When CaSr$_{4}$Si$_{2}$ in C2/m is calculated with r²SCAN, the mean atomic volume is 35 Å³ per atom.

When CoNbB in Pnma is calculated with r²SCAN, the volumetric mass density is 8.30 g/cm3, the energy relative to competing phases is 47 meV atom⁻¹, the cohesive energy of the solid is 6.30 eV per atom and the DOS(E$_{F}$) is 0.67 per eV per atom.